crystal	case	method	remark	result
freestanding (101)-oriented HfO<sub>2</sub> thin film 12 cation layers thick, cut from the ferroelectric orthorhombic Pca2_1 phase	polarization along c, 1 OH⁻ adsorbed on the positive surface and 1 H⁺ on the negative surface per 36 Å² cell	r2SCAN+rVV10	not checked against measurements; the bare film is only metastable	ΔE<sub>rxn</sub> per pair of charges added to the faces (clean-slab reference, H<sub>2</sub>O consumed, exothermic if negative) -4.387 eV
freestanding (100)-oriented ZrO<sub>2</sub> thin film 6 cation layers thick, cut from the ferroelectric orthorhombic Pca2_1 phase	polar axis ∥ c, double-sided HCl adsorption at 2 per 26 Å² per face	PBEsol on r2SCAN+rVV10 geometries	not checked against measurements; the bare film is only metastable	reaction energy per HCl taken up by the bare film (negative if exothermic) -1.268 eV
a free-standing (101) film of 8 cation layers cut from polar orthorhombic (Pca21) Hf0.5Zr0.5O2	polar axis c, Hf and Zr in alternate planes, with 1 × (O²⁻ added on the positive face and O²⁻ taken off on the negative face) per 37 Å² cell	HSE06 on r2SCAN+rVV10 geometries	not checked against measurements; includes the effect of the field from its faces' net charge; the bare film is only metastable; it may have no barrier to the lower form; only metastable	energy change ΔE on adding charges to the faces of the bare film, per pair (negative if exothermic) 0.877 eV